Relaxed structures from a DFT study of Ga on Al's site near the interface of amorphous Al2O3 on amorphous InGaZnO4

They can include metastable forms and reference structures, such as a clean host or a free molecule. Learned potentials proposed many of the starting structures, and made any amorphous part.

A periodic cell (Al103Ga41In40O316Zn40), relaxed in HSE06:
540
Lattice="11 11 0 -11 11 0 0 0 25.6374" pbc="T T T"
O -3.422 9.462 0.216
O 7.636 9.538 0.208
O 0.26 9.904 0.225
O 0.279 20.909 0.225
Ga -2.7 3.752 0.298
Ga -2.694 14.755 0.297
In 2.574 3.936 0.482
In 2.584 14.952 0.481
O -5.301 7.191 0.634
Zn -4.089 11.226 0.647
Zn 6.91 11.265 0.644
O 5.676 7.169 0.703
Zn -7.453 11.544 0.663
Zn 3.543 11.544 0.66
In -1.595 9.069 1.047
O -2.027 5.325 1.075
In -0.053 6.127 1.147
In -7.42 7.518 1.057
In 3.555 7.499 1.068
O 1.377 7.707 1.116
Ga -5.327 16.276 1.08
O -2.023 16.328 1.076
Ga 5.686 16.31 1.067
In -0.047 17.132 1.142
O 1.393 18.707 1.109
In -1.567 20.083 1.057
O -5.169 14.214 1.172
O 5.841 14.228 1.171
O 3.82 5.378 1.291
O 3.834 16.398 1.277
O -1.928 2.68 1.611
Zn -0.02 2.881 1.617
O -7.653 9.804 1.572
O 3.337 9.805 1.571
O -7.944 13.202 1.635
O 3.056 13.211 1.628
O -1.92 13.685 1.608
Zn -0.01 13.883 1.61
O 0.384 0.954 1.723
O 0.386 11.952 1.719
Zn -9.529 9.638 1.821
Zn 1.46 9.644 1.817
O 0.908 4.468 2.186
O 0.917 15.471 2.179
O -5.19 11.282 2.316
O 5.809 11.29 2.31
O -1.345 7.527 2.518
O -2.192 10.556 2.483
O 8.822 10.552 2.508
O -1.335 18.529 2.515
Ga -5.186 13.1 2.57
Ga 5.812 13.108 2.565
O -4.623 5.567 2.857
Zn -2.562 5.793 2.933
O -4.626 16.545 2.866
Zn -2.561 16.791 2.933
O -6.704 7.699 3.067
O 4.276 7.694 3.076
Ga -0.627 11.284 3.084
Ga 10.384 11.287 3.097
Ga -8.152 13.013 3.434
Ga 2.848 13.017 3.427
Zn -2.149 2.851 3.521
O 0.412 9.716 3.488
In -6.722 9.874 3.455
In 4.271 9.871 3.452
Zn -2.145 13.852 3.517
O 0.423 20.715 3.489
O 1.067 6.707 3.71
O 1.075 17.71 3.703
O -3.831 13.041 3.815
O 7.164 13.043 3.817
Ga -0.251 7.967 3.947
O -6.396 13.654 3.883
O 4.602 13.661 3.878
Ga -0.245 18.966 3.947
Ga 1.352 4.863 3.967
Zn -6.006 15.664 3.994
Zn 5.003 15.669 3.983
Ga 1.357 15.866 3.962
In -3.613 10.902 4.133
In 7.385 10.9 4.132
O -8.094 11.336 4.117
O 2.905 11.34 4.112
O -1.704 4.545 4.263
Zn 2.879 7.11 4.283
In -4.986 7.326 4.287
In 6.007 7.32 4.277
O -1.701 15.544 4.264
Zn 2.891 18.109 4.266
O 1.645 2.997 4.366
O -4.968 9.382 4.399
O 6.031 9.377 4.383
O 1.645 14 4.361
O -0.879 1.452 4.494
O -0.882 12.448 4.483
O 3.21 5.172 4.573
O 3.216 16.173 4.563
O -3.11 6.901 5.011
Zn -9.38 10.169 5.038
Zn 1.614 10.176 5.031
O -3.113 17.898 5.002
O -8.02 8.821 5.13
O 2.973 8.828 5.134
O -2.252 10.07 5.51
O 8.744 10.071 5.517
Ga -5.304 13.393 5.514
Ga 5.7 13.395 5.506
O -4.832 15.194 5.537
O 6.172 15.197 5.53
Zn 0.129 2.951 5.678
O -0.377 8.109 5.74
Zn 0.129 13.957 5.674
O -0.378 19.108 5.738
O 0.853 4.904 5.887
O -4.435 11.865 5.939
O 6.564 11.864 5.937
O 0.859 15.908 5.882
In -2.759 5.006 5.957
In -2.762 16.004 5.955
O -5.945 6.835 6.123
O 5.055 6.836 6.12
In 2.784 4.032 6.38
In 2.789 15.032 6.372
In -1.227 11.537 6.493
In 9.772 11.534 6.5
In -2.348 8.228 6.572
O -6.868 13.317 6.591
O 4.135 13.319 6.586
In -2.353 19.224 6.565
Zn 0.277 6.54 6.719
O -10.174 10.733 6.729
O 0.824 10.735 6.726
Zn 0.278 17.541 6.717
In -7.129 8.294 6.938
In 3.873 8.297 6.937
O -1.268 2.595 7.044
O -1.268 13.597 7.037
Zn -8.262 11.936 7.125
Zn 2.74 11.938 7.121
O 1.49 2.533 7.195
O 1.492 13.536 7.19
O -6.848 10.39 7.302
O 4.155 10.393 7.301
Zn -5.368 5.395 7.388
O -1.61 6.308 7.37
Zn -5.37 16.395 7.387
O -1.611 17.307 7.365
O 1.729 7.694 7.615
O 1.729 18.696 7.615
In -4.628 10.818 7.675
In 6.374 10.818 7.675
O -3.568 4.434 7.789
O -3.942 8.813 7.81
O 7.055 8.811 7.807
O -3.567 15.434 7.789
Ga 0.822 9.309 7.923
Ga 0.821 20.31 7.929
O 3.986 4.493 8.006
O 3.987 15.493 8.001
O -2.56 11.422 8.155
O 8.438 11.421 8.16
In -2.909 13.559 8.513
In 8.089 13.559 8.516
Ga -6.586 13.718 8.564
Ga 4.414 13.719 8.56
O -0.864 9.062 8.657
O -4.916 12.891 8.657
O 6.083 12.891 8.656
O -0.864 20.063 8.661
In 0.244 3.019 8.821
In 0.247 14.02 8.817
Zn -2.441 5.513 9.015
O -6.8 8.325 9.031
O 4.2 8.326 9.03
Zn -2.439 16.514 9.013
O -7.662 12.167 9.121
O 3.337 12.169 9.118
Ga -7.111 10.22 9.195
Ga 3.889 10.221 9.193
O -5.085 6.111 9.281
O 5.914 6.112 9.278
O -9.021 9.77 9.357
O 1.979 9.771 9.352
O -0.029 1.093 9.558
O -1.56 3.793 9.64
Zn 2.253 7.593 9.581
In -4.702 8.137 9.646
In 6.297 8.138 9.645
O -0.029 12.095 9.555
O -1.557 14.793 9.636
Zn 2.253 18.591 9.582
O -5.296 10.382 9.788
O 5.703 10.382 9.787
O 1.662 3.902 10.024
In -1.628 10.927 9.991
In 9.37 10.927 9.996
O 1.663 14.902 10.022
Zn 1.673 11.512 10.149
O -2.673 7.059 10.229
Ga -1.014 7.909 10.155
Zn -9.327 11.512 10.152
O -2.673 18.058 10.228
Ga -1.014 18.909 10.157
Ga 4.699 5.296 10.373
O 0.484 6.927 10.404
O -6.487 14.439 10.376
O 4.513 14.439 10.374
Ga 4.7 16.296 10.377
O 0.485 17.926 10.403
Zn -4.858 12.238 10.558
Zn 6.14 12.238 10.557
O -2.906 12.502 10.593
O 8.092 12.503 10.596
O 3.219 6.431 10.771
O 3.219 17.431 10.772
Ga 2.864 3.029 11.195
Ga 2.865 14.028 11.193
O -1.255 9.376 11.317
O -1.256 20.374 11.32
In 1.188 5.329 11.614
In 1.19 16.329 11.614
In -1.807 2.845 11.745
O -8.82 12.423 11.725
O 2.179 12.422 11.723
In -1.806 13.845 11.742
O -7.617 9.365 11.864
O 3.383 9.364 11.863
O -5.557 5.935 12.036
O 5.443 5.935 12.032
Zn -3.456 6.272 11.977
Ga -6.776 7.521 11.991
Ga 4.224 7.521 11.989
O -5.106 8.486 11.959
O 5.894 8.486 11.959
Zn -3.457 17.271 11.976
O -5.741 12.216 12.243
O 5.258 12.216 12.243
O -0.059 3.698 12.268
O -0.058 14.699 12.267
O -2.887 4.518 12.405
Zn -6.007 10.332 12.423
Zn 4.993 10.331 12.422
O -2.886 15.517 12.403
O 2.841 4.268 12.52
O 2.842 15.266 12.519
O -0.867 1.091 12.802
O -0.867 12.093 12.802
Ga 0.954 1.272 13.077
Ga -1.206 8.938 13.117
Ga 0.955 12.273 13.076
Ga -1.207 19.936 13.119
O -2.702 7.755 13.219
O -2.703 18.753 13.22
Ga 2.288 9.113 13.349
Zn 4.354 4.902 13.444
O 0.544 8.28 13.438
Ga -8.712 9.114 13.35
Zn 4.354 15.9 13.445
O 0.544 19.279 13.44
O 3.27 7.357 13.526
O 3.269 18.357 13.527
O 0.598 5.615 13.658
Ga -5.061 13.038 13.7
Ga 5.94 13.037 13.699
O 0.601 16.615 13.659
Ga -4.313 8.435 13.769
Ga 6.686 8.434 13.77
O -3.211 13.184 13.788
O 7.79 13.184 13.787
O -9.459 10.753 13.933
O 1.542 10.753 13.932
O -5.125 14.84 14.028
O 5.875 14.838 14.03
Al 0.06 3.999 14.054
Al -3.243 4.057 14.068
O -4.754 10.184 14.081
O 6.247 10.183 14.081
Al 0.06 14.999 14.052
Al -3.243 15.057 14.067
O 1.02 2.546 14.347
O 1.021 13.547 14.346
O -1.511 9.936 14.607
O 9.488 9.935 14.608
Al 0.653 6.983 14.666
Al 0.653 17.982 14.667
O -1.551 3.819 14.85
In -1.693 12.066 14.796
In 9.308 12.066 14.797
O -1.551 14.82 14.849
O -3.524 5.577 15.047
O -3.525 16.576 15.048
O -7.885 9.231 15.124
O 3.116 9.23 15.122
O -5.25 7.605 15.228
O 5.749 7.604 15.228
Al -7.349 7.507 15.338
Al 3.651 7.507 15.338
O 4.134 5.699 15.359
O -5.681 12.45 15.382
O 5.321 12.449 15.381
O 4.135 16.699 15.359
O -0.794 7.236 15.62
O -0.794 18.236 15.62
Al -9.046 10.439 15.674
Al 1.955 10.439 15.672
Al -4.814 10.93 15.679
Al 6.188 10.93 15.68
Al -5.163 5.685 15.831
O 1.982 6.775 15.759
Al -5.163 16.684 15.831
O 1.982 17.775 15.76
O 3.082 3.408 15.854
O 3.083 14.409 15.852
Al 1.413 2.531 16.097
O 0.676 4.271 16.13
Al 2.46 5.053 16.103
Al -2.358 6.492 16.066
Al -1.163 8.972 16.066
Al 1.415 13.531 16.096
O 0.678 15.271 16.132
Al 2.461 16.052 16.103
Al -2.358 17.491 16.066
Al -1.165 19.972 16.067
O -3.175 11.317 16.225
O 7.826 11.317 16.225
O -8.753 12.004 16.323
O 2.248 12.004 16.321
O -2.805 8.246 16.375
O 8.194 8.245 16.376
O 0.471 9.663 16.384
Al -6.397 13.76 16.424
Al 4.606 13.762 16.421
O 0.469 20.664 16.386
O -0.465 1.877 16.461
O -0.464 12.877 16.459
Al -1.164 3.579 16.668
Al -1.165 14.578 16.667
O 5.537 9.749 16.802
O -5.464 9.75 16.801
O -5.245 15.098 16.784
O 5.757 15.099 16.784
Al -4.485 8.216 16.934
Al 6.514 8.214 16.936
O -2.064 5.143 17.204
O -2.916 13.808 17.245
O 8.085 13.808 17.246
O -2.065 16.143 17.204
O -7.033 7.666 17.299
O 3.967 7.666 17.3
O -4.337 6.388 17.366
O -4.339 17.387 17.366
Al -3.707 4.32 17.625
Al -3.709 15.32 17.624
O -8.271 10.164 17.7
O 2.73 10.164 17.699
Al -6.807 9.313 17.847
Al 4.193 9.313 17.849
Al -3.098 12.154 17.777
Al 7.904 12.154 17.778
O 2.53 5.218 17.872
O -6.701 12.932 17.937
O 4.302 12.933 17.933
O 2.531 16.217 17.872
O 1.541 2.58 18.074
Al 0.987 9.583 18.093
O 1.541 13.58 18.071
Al 0.986 20.583 18.095
Al -8.364 12.057 18.153
Al 2.638 12.058 18.15
Al 2.738 6.882 18.34
Al 2.737 17.883 18.337
O -0.677 3.515 18.504
O -0.677 14.513 18.502
Al -0.109 1.794 18.649
Al 1.149 4.312 18.628
O 1.378 7.95 18.575
O -0.806 9.094 18.568
O -4.51 11.537 18.65
O 6.491 11.536 18.649
Al -0.109 12.792 18.644
Al 1.146 15.312 18.622
O 1.377 18.949 18.573
O -0.807 20.094 18.571
O -4.267 8.492 18.716
O 6.73 8.491 18.718
O -10.13 11.208 18.837
O 0.87 11.207 18.836
O -1.671 11.813 18.752
O 9.33 11.815 18.755
O 0.117 5.752 18.894
O 0.115 16.752 18.889
Al -3.794 6.783 19.146
Al -3.796 17.781 19.148
Al -1.54 5.051 19.211
Al -1.542 16.051 19.209
O -3.533 4.744 19.333
O -2.057 6.835 19.331
Al -0.305 7.44 19.279
O -3.536 15.743 19.332
O -2.059 17.834 19.331
Al -0.306 18.439 19.279
Al -5.881 12.508 19.474
Al 5.123 12.51 19.471
O -6.449 9.351 19.63
O 4.549 9.352 19.633
Al -1.518 10.304 19.653
Al 9.484 10.306 19.656
Al -4.62 9.968 19.789
Al 6.38 9.967 19.793
O 3.47 6.742 19.947
O -7.659 11.884 19.89
O 3.344 11.889 19.885
O 3.469 17.745 19.945
O 1.876 4.252 20.341
O 1.868 15.255 20.339
O -5.045 6.39 20.352
O 5.955 6.389 20.358
O 0.448 12.917 20.447
O 5.991 13.806 20.45
O 0.45 1.918 20.453
O -3.006 10.172 20.5
O 7.995 10.172 20.503
O -5.017 13.804 20.454
Al -6.149 7.768 20.735
Al 4.85 7.768 20.739
Al -10.029 11.202 20.722
Al 0.966 11.202 20.72
O -8.941 9.758 20.848
Al -4.844 15.623 20.785
Al 6.157 15.626 20.784
O -1.229 4.71 20.941
O 2.059 9.763 20.852
Al -7.249 10.464 20.943
Al 3.749 10.473 20.941
O -5.428 11.355 20.88
O 5.574 11.357 20.88
O -1.229 15.707 20.937
O 0.103 7.479 21.006
Al 2.954 16.476 21.047
O 0.108 18.472 21.004
Al 2.951 5.479 21.053
O -0.563 10.375 21.086
O -0.56 21.379 21.088
Al 1.301 3.009 21.469
O -4.799 8.787 21.45
O 6.202 8.79 21.451
Al 1.3 14.005 21.464
O 4.376 4.577 21.642
O 4.377 15.569 21.628
Al 0.059 5.782 21.803
Al 1.658 8.175 21.768
Al -4.401 12.665 21.811
Al 6.604 12.669 21.806
Al 0.07 16.771 21.796
Al 1.662 19.171 21.765
O 3.61 8.247 21.999
O -7.383 8.257 21.997
O 1.825 6.286 22.146
Al -3.409 9.621 22.127
Al 7.592 9.622 22.13
O 1.834 17.283 22.144
O -2.736 13.343 22.243
O 8.263 13.351 22.243
O -3.814 4.855 22.301
O -3.812 15.844 22.299
Al -2.127 4.204 22.387
Al -2.123 15.197 22.384
O -10.002 11.465 22.534
O 0.988 11.472 22.532
O -8.312 13.457 22.495
O 2.685 13.461 22.495
O 0.442 3.983 22.631
O 0.44 14.975 22.627
O -7.137 10.937 22.749
O 3.854 10.953 22.739
Al -0.398 10.241 22.869
Al -6.857 14.362 22.909
Al 4.142 14.363 22.903
Al -0.394 21.241 22.87
O -1.946 9.075 22.982
O 9.059 9.077 22.982
O -4.006 11.108 22.998
O 6.998 11.115 22.998
O -1.214 5.939 23.081
O -5.393 13.391 23.121
O 5.604 13.386 23.116
O -1.185 16.93 23.082
O 0.76 8.858 23.27
Al -8.534 11.855 23.299
Al 2.455 11.859 23.299
O 0.759 19.851 23.268
O -5.965 6.459 23.59
O 5.045 6.47 23.618
Al -6.85 7.923 23.621
Al 4.137 7.924 23.628
Al -4.423 5.761 23.703
Al -5.649 10.841 23.716
Al 5.344 10.875 23.706
Al -4.422 16.745 23.703
Al -1.688 18.459 23.739
Al -1.72 7.462 23.75
Al -2.305 12.722 23.86
Al 8.698 12.724 23.857
O -3.376 18.115 24.146
O -1.687 3.544 24.194
O -3.416 7.161 24.181
O -5.632 9.136 24.232
O 5.316 9.172 24.215
O -1.015 11.527 24.175
O 9.993 11.534 24.174
O -1.69 14.543 24.193
Al 0.098 3.927 24.32
Al 0.097 14.928 24.316
O -6.94 14.473 24.674
O 4.061 14.485 24.668
O 2.819 8.034 24.76
O 2.835 19.055 24.754
Al 1.035 8.39 25.004
O -8.858 11.539 24.958
O 2.134 11.531 24.956
Al -5.284 13.646 25.014
Al 5.713 13.664 25.013
Al 1.049 19.393 25.002
O -4.315 4.611 25.093
O -4.316 15.6 25.1
O 0.996 5.124 25.219
O -0.737 7.658 25.218
Al -4.442 8.218 25.178
Ga 6.569 8.222 25.193
O -5.806 11.811 25.209
O 5.189 11.832 25.208
O -3.498 12.956 25.172
O 7.501 12.972 25.165
O 1 16.122 25.215
O -0.725 18.662 25.22
O 0.571 2.567 25.331
O 0.563 13.563 25.323
Al 0.435 0.74 25.489
Al 0.427 11.737 25.486
